First-principles data

Formula	Space group	Method	Energy of mixing ΔE_mix (reference states: Rh4Co and Rh4Ni, both in space group R-3m) [meV atom⁻¹]	Poisson's ratio (Hill)	Aggregate compressional wave velocity VP [km/s]	S-wave velocity of the polycrystalline material [km/s]	Debye temperature derived from elastic moduli [K]
NiCoRh8	P2/m, #10	GGA-PBEsol	-0.487	0.258	6.406	3.661	515.0